First-principles data

monoclinic Ac₄AsGa₂N₅ (space group C2/c) / r²SCAN+rVV10 / density: 8.52 g/cm³ / energy above competing phases: 158 meV/atom / cohesive energy: 5.15 eV/atom
Sc7Si6S (space group Pmmn) / r²SCAN / density: 3.39 g/cm³ / energy above competing phases: 3 meV/atom / cohesive energy: 5.27 eV/atom / states at Fermi level: 0.50 per eV per atom
LiCaYMg3N4 (space group P3m1) / r²SCAN+rVV10 / density: 3.51 g/cm³ / energy above competing phases: 28 meV/atom / cohesive energy: 4.42 eV/atom
hexagonal BHP (space group P6₃mc) / r²SCAN / density: 2.01 g/cm³ / energy above competing phases: 32 meV/atom / cohesive energy: 4.27 eV/atom
Co8Ge3As5 (space group Pm) / r²SCAN / density: 8.52 g/cm³ / energy above competing phases: -2 meV/atom / cohesive energy: 4.17 eV/atom / states at Fermi level: 0.22 per eV per atom
monoclinic AlInN₄SnZn (space group P2₁) / r²SCAN+rVV10 / density: 6.11 g/cm³ / energy above competing phases: 11 meV/atom / cohesive energy: 4.36 eV/atom
trigonal GdO (space group P3m1) / r²SCAN / density: 8.11 g/cm³ / energy above competing phases: 81 meV/atom / cohesive energy: 6.45 eV/atom / states at Fermi level: 0.13 per eV per atom
tetragonal HfN₂Ra (space group I-42d) / r²SCAN / density: 8.94 g/cm³ / energy above competing phases: 57 meV/atom / cohesive energy: 5.76 eV/atom
monoclinic Al₄C₁₅Mg₂Ti₁₈ (space group C2/m) / r²SCAN / density: 4.25 g/cm³ / energy above competing phases: 33 meV/atom / cohesive energy: 6.37 eV/atom / states at Fermi level: 0.22 per eV per atom
cubic Cu₆NaO₂₄Ta₈ (space group Pm-3) / r²SCAN / density: 8.51 g/cm³ / energy above competing phases: 48 meV/atom / cohesive energy: 6.41 eV/atom
monoclinic O₃S₂Si₂ (space group C2/c) / r²SCAN / density: 2.29 g/cm³ / energy above competing phases: 94 meV/atom / cohesive energy: 5.41 eV/atom
orthorhombic In₃La₇O₂ (space group Cmmm) / r²SCAN / density: 6.88 g/cm³ / energy above competing phases: 39 meV/atom / cohesive energy: 4.77 eV/atom / states at Fermi level: 0.58 per eV per atom
tetragonal As₄SiSnZn₂ (space group I-4) / r²SCAN / density: 5.14 g/cm³ / energy above competing phases: 7 meV/atom / cohesive energy: 3.06 eV/atom
gamma-Ge₂N₄Si / r²SCAN / density: 5.81 g/cm³ / energy above competing phases: 198 meV/atom / cohesive energy: 4.82 eV/atom
tetragonal GeO₂ (space group I4/m) / r²SCAN / density: 5.10 g/cm³ / energy above competing phases: 67 meV/atom / cohesive energy: 4.94 eV/atom; vs experimental value: GeO2 (phase not stated): density 4.228 g/cm³ (given as specific gravity); GeO2 (rutile, P42/mnm): cohesive energy 340.9 kcal/mol
trigonal Al₁₇C₁₈ReWZr₃₅ (space group P3m1) / r²SCAN / density: 5.71 g/cm³ / energy above competing phases: 88 meV/atom / cohesive energy: 6.43 eV/atom / states at Fermi level: 0.36 per eV per atom
InGa4As5 (space group P21) / r²SCAN+rVV10 / density: 5.43 g/cm³ / energy above competing phases: 17 meV/atom / cohesive energy: 3.42 eV/atom
orthorhombic MoO₄Sc (space group Pbcn) / r²SCAN+U / density: 4.92 g/cm³ / energy above competing phases: 37 meV/atom
monoclinic Al₄Be₄Gd₃O₁₆Sc (space group Pm) / r²SCAN / density: 5.24 g/cm³ / energy above competing phases: 76 meV/atom / cohesive energy: 6.59 eV/atom
rhombohedral Ca₃CuLiO₆ (space group R-3c) / r²SCAN / density: 3.85 g/cm³ / energy above competing phases: 63 meV/atom / cohesive energy: 4.78 eV/atom
orthorhombic Ga₈PbS₁₆Sr₃ (space group Fddd) / r²SCAN / density: 3.86 g/cm³ / energy above competing phases: 0 meV/atom / cohesive energy: 4.01 eV/atom
cubic Ba₂CuNbO₆ (space group Fm-3m) / r²SCAN / density: 6.68 g/cm³ / energy above competing phases: 39 meV/atom / cohesive energy: 5.68 eV/atom
orthorhombic GeKS₃SeTb (space group P2₁2₁2₁) / PBEsol / density: 4.12 g/cm³ / energy above competing phases: 5 meV/atom
trigonal HfNO (space group P-3m1) / r²SCAN / density: 10.23 g/cm³ / cohesive energy: 6.91 eV/atom
triclinic O₂₄OsW₇ (space group P1) / HSE06 / density: 7.03 g/cm³ / energy above competing phases: 26 meV/atom
tetragonal GaS₄Y₄Zr (space group I4/m) / PBEsol / density: 5.26 g/cm³ / energy above competing phases: 84 meV/atom / states at Fermi level: 0.40 per eV per atom
trigonal SeTe (space group P3₁21) / r²SCAN+rVV10 / density: 5.66 g/cm³ / energy above competing phases: 0 meV/atom / cohesive energy: 2.62 eV/atom
cubic La₇Nb (space group Fm-3m) / LDA / density: 7.61 g/cm³ / energy above competing phases: 216 meV/atom / states at Fermi level: 1.67 per eV per atom
GdTaO4 (space group P2/c) / r²SCAN / density: 8.81 g/cm³ / energy above competing phases: -62 meV/atom / cohesive energy: 7.38 eV/atom
orthorhombic BO₃Rb₃ (space group Cmcm) / r²SCAN / density: 3.33 g/cm³ / cohesive energy: 4.46 eV/atom
hexagonal N₂₇NbTaV₂₅ (space group P-6m2) / r²SCAN / density: 6.82 g/cm³ / energy above competing phases: 18 meV/atom / cohesive energy: 6.15 eV/atom / states at Fermi level: 0.10 per eV per atom
Ca6La6BiGa17O6S36 (space group P1) / HSE06 / density: 3.83 g/cm³